Calculated properties

HISS gives an O vacancy with added 2 H near the interface of Hf0.5Zr0.5O2/SiO2 on Si(001) (0.1 Å into the amorphous SiO2 from interface 2, the first interface of SiO2 with Hf0.5Zr0.5O2) (remark: one site in one model; the same calculation in HSE06 missed its lab check) a thermodynamic charge-state transition energy (+2/0) from the top of the silicon valence band of 0.52 eV. HISS gives a Si monovacancy near the interface between SiO2 and Si(111) (0.7 Å into the Si from interface 2, at a site bonded to 1 O + 3 Si) (remark: one site in one model; not converged with the cell's size; the same calculation in HSE06 missed its lab check) a thermodynamic charge-state transition energy (+1/0) from the top of the silicon valence band of 0.17 eV and a thermodynamic charge-state transition energy (0/-1) from the top of the silicon valence band of 1.10 eV. HSE06 predicts that the Cl-decorated N vacancy close to the interface of Si3N4 on Si(001) (0.1 Å into the Si from interface 1) (remark: one site in one model; a metastable level; this method missed its lab check) has a thermodynamic charge-state transition energy (+2/+1) from the top of the silicon valence band of 0.24 eV. r2SCAN gives a near-interface Si2O≡Si• center with added S in HfO2/Si(001) (0.5 Å into the Si from interface 1, the upper (001) face of Si against HfO2) (remark: one site in one model; a metastable level in HSE06; a lower structure may be missing; the passivant also bonds to other atoms; the defect moves or rebonds away from this site; the same calculation in HSE06 missed its lab check) a thermodynamic charge-state transition energy (+1/0) from the top of the silicon valence band of 0.09 eV. HSE06 gives P on Si's site with added H near the interface of HfO2/SiO2 on Si(001) (7.2 Å into the Si from interface 1, the upper (001) face of Si against SiO2) (remark: one site in one model; the passivant doesn't stay bonded at the defect; this method missed its lab check) a thermodynamic charge-state transition energy (+2/0) from the top of the silicon valence band of 0.30 eV. TASK predicts that H interstitial close to the Si(001)/Si2N2O interface (0.4 Å into the amorphous Si2N2O from interface 2, bonded to 1 N at charge +1, bonded to 1 N at charge -1) (remark: one site in one model; one charge is only metastable; the H stays a proton, with its electrons on the stack's own atoms; the same calculation in HSE06 missed its lab check) has a thermodynamic charge-state transition energy (+1/0) from the top of the silicon valence band of 1.59 eV and a thermodynamic charge-state transition energy (+1/-1) from the top of the silicon valence band of 1.15 eV. HSE06 gives interstitial hydrogen near the interfaces of a ZrO2/SiO2 bilayer dielectric on Si(001) (0.7 Å into the amorphous SiO2 from interface 2, the first interface of SiO2 with ZrO2, bonded to 1 O at charge +1, bonded to 1 Zr at charge -1) (remark: one site in one model; its depth differs with its charge; this method missed its lab check) a thermodynamic charge-state transition energy (+1/-1) from the top of the silicon valence band of 0.63 eV, a depth of the (+1/-1) transition level below the Si conduction band edge of 0.49 eV, a thermodynamic transition level ε(+1/-1) relative to the valence band maximum of amorphous SiO2 of 4.15 eV, an E_CBM(a-SiO2) − ε(+1/-1) of 3.32 eV, a thermodynamic transition level ε(+1/-1) relative to the valence band maximum of amorphous ZrO2 of 3.72 eV and an E_CBM(a-ZrO2) − ε(+1/-1) of 1.34 eV. TASK gives interstitial Si near the interface of Si4O5N2 on Si(001) (1.6 Å into the Si from interface 1, bonded to 5 Si at charge +2, bonded to 4 Si at charge -1) (remark: one site in one model; one charge is only metastable; the defect moves or rebonds away from this site; the same calculation in HSE06 missed its lab check) a thermodynamic charge-state transition energy (0/-1) from the top of the silicon valence band of 1.30 eV.